Simulation summary

r²SCAN+SOC run on LaAlWO6 (space group P312), valence-band holes finished: S (900 K, doping 1e+18 cm⁻³) = 875 μV K⁻¹, S (900 K, doping 1e+19 cm⁻³) = 677 μV K⁻¹, S (900 K, doping 1e+20 cm⁻³) = 479 μV K⁻¹, S (900 K, doping 1e+21 cm⁻³) = 284 μV K⁻¹
r²SCAN+SOC run on BaSrZn2O2Te2 (space group P3m1), valence-band holes finished: S (900 K, doping 1e+18 cm⁻³) = 581 μV K⁻¹, S (900 K, doping 1e+19 cm⁻³) = 384 μV K⁻¹, S (900 K, doping 1e+20 cm⁻³) = 196 μV K⁻¹, S (900 K, doping 1e+21 cm⁻³) = 74 μV K⁻¹
r²SCAN+SOC run on Ba2(NO3)(OH)3 (space group P-62m), electrons as charge carriers (remark: The electrons are so heavy that they may hop rather than move in bands, which the calculation assumes) finished: S (900 K, doping 1e+18 cm⁻³) = -790 μV K⁻¹, S (900 K, doping 1e+19 cm⁻³) = -591 μV K⁻¹, S (900 K, doping 1e+20 cm⁻³) = -393 μV K⁻¹, S (900 K, doping 1e+21 cm⁻³) = -194 μV K⁻¹
HSE06+SOC run on Sr3AgSbO6 (space group R-3c), valence-band holes finished: S (900 K, doping 1e+18 cm⁻³) = 825 μV K⁻¹, S (900 K, doping 1e+19 cm⁻³) = 627 μV K⁻¹, S (900 K, doping 1e+20 cm⁻³) = 428 μV K⁻¹, S (900 K, doping 1e+21 cm⁻³) = 229 μV K⁻¹
HSE06+SOC run on Ag2CdSiTeS3 (space group Cm), valence-band holes finished: S (900 K, doping 1e+18 cm⁻³) = 704 μV K⁻¹, S (900 K, doping 1e+19 cm⁻³) = 506 μV K⁻¹, S (900 K, doping 1e+20 cm⁻³) = 309 μV K⁻¹, S (900 K, doping 1e+21 cm⁻³) = 122 μV K⁻¹
HSE06+SOC run on SrO2 (space group Pnma), electrons finished: S (900 K, doping 1e+18 cm⁻³) = -706 μV K⁻¹, S (900 K, doping 1e+19 cm⁻³) = -508 μV K⁻¹, S (900 K, doping 1e+20 cm⁻³) = -312 μV K⁻¹, S (900 K, doping 1e+21 cm⁻³) = -131 μV K⁻¹
HSE06+SOC run on Na2HPO4·H2O (space group P-1), valence-band holes (remark: The holes are so heavy that they may hop rather than move in bands, which the calculation assumes) finished: S (900 K, doping 1e+18 cm⁻³) = 865 μV K⁻¹, S (900 K, doping 1e+19 cm⁻³) = 666 μV K⁻¹, S (900 K, doping 1e+20 cm⁻³) = 468 μV K⁻¹, S (900 K, doping 1e+21 cm⁻³) = 268 μV K⁻¹
r²SCAN+SOC run on La2MgPtO6 (space group R-3), valence-band holes finished: S (900 K, doping 1e+18 cm⁻³) = 814 μV K⁻¹, S (900 K, doping 1e+19 cm⁻³) = 616 μV K⁻¹, S (900 K, doping 1e+20 cm⁻³) = 417 μV K⁻¹, S (900 K, doping 1e+21 cm⁻³) = 218 μV K⁻¹